formula; space group; system; method; remark; result; measured
Ga₂AlAs₃; I4̄m2; at a pressure of 1 GPa; HSE06; -; computed min. direct gap 1.864 eV; -
SbGa₃Se₄TeS; Cm; -; PBEsol; -; computed E_gap 0.9 eV; -
WNi₂Au; P4/mmm; -; PBEsol; -; mean atomic volume 13 Å3/atom; -
Pt₅Ni; Amm2; -; r2SCAN; -; "density of states within about 0.4 eV of the Fermi energy 1.205 states/eV per atom; spin polarization around the Fermi energy -27.83 %; maximum site-projected spin moment 1.156 μB"; -
BaLu₂S₄; Fd3̄m; -; r2SCAN; -; "ρ 5.099 g/cm^3; nearest-neighbor distance averaged over all atoms 2.749 Å; unit cell dimension a 11.70 Å; mean bond length between the S site and its 4 nearest neighbours 2.771 Å"; BaLu2S4 (CaFe2O4 type, Pnma): density = 5.99 g/cm³ (X-ray density)
AgO (silver monoxide); P4₂/mmc; -; r2SCAN; -; "basal-plane ρλ 22.27 10⁻¹⁶ Ω m²; product of resistivity and electron mean free path along the c direction 12.81 10⁻¹⁶ Ω m²"; -
Cs₃AgTe; P6₃/m; uniaxial strain ∥ [0001]: -1.5%; WC; -; computed E_gap 0.0 eV; -
TaAu₅; C2/m; (001) in-plane biaxial strain of -1.5%; PBEsol; doubtful; E_strain 4.715 meV/atom; -